Calculated properties

* PdInSn (space group F-43m): r2SCAN+D3(BJ)-ATM formation energy -0.45 eV per atom
* Cd₂SnS₃ (space group P3̄m1, No. 164): PET-OMAD-S (machine-learned potential) formation energy -0.51 eV per atom
* La₂AgCu (space group Amm2, No. 38): MS1 formation energy -0.22 eV per atom
* Rb2BeO2 (space group Ibam): hybrid DFT (HSE06) formation energy -1.71 eV per atom
* Ga4NPSbAs (space group I-4): DFT (LDA) formation energy -0.28 eV per atom
* CrMo₂Pd₆Zn₃ (space group Cmmm, No. 65): vdW-DF (remark: not the ground state; doubtful: it includes the strain energy of another functional's geometry) formation energy -0.23 eV per atom
* Mg₂HfS₃O (space group Cm, No. 8): TM formation energy -1.80 eV per atom
* CsKTe (space group R3̄m, No. 166): DFT (PBEsol) formation energy -1.01 eV per atom
* TaWMo₂N₄ (space group Amm2, No. 38): hybrid DFT (HSE06) (remark: doubtful: it includes the strain energy of another functional's geometry) formation energy -0.47 eV per atom
* Y₃Ga (space group Pm3̄m, No. 221): DFT (LDA) formation energy -0.29 eV per atom
* Ca₃AuAl₃Ge₂ (space group P6̄2m, No. 189): DFT (r2SCAN) formation energy -0.69 eV per atom
* RbZnP (space group P4/nmm): DFT (LDA) (remark: doubtful: it includes the strain energy of another functional's geometry) formation energy -0.41 eV per atom